low-density a-InGaZnO<sub>4</sub> (ρ = 4.75 g/cm³), Zn atom (with a share of the trapped electrons; neighbours O at 1.92 and 1.93 Å; nearest metal In at 2.51 Å; 4.99 Å from the defect) at interstitial H (charge -1; as a hydroxyl; nearest metals Ga at 2.4 Å, In at 2.5 Å, Zn at 2.7 Å, In at 2.9 Å and In at 3.0 Å) by r2SCAN meta-GGA (remark: a learned potential made the glass; metals trap two of the electrons, and in HSE06 such forms are almost never as stable as charge +1) => gain of s electrons in the atom's sphere (relative to the same atom without the defect) 0.11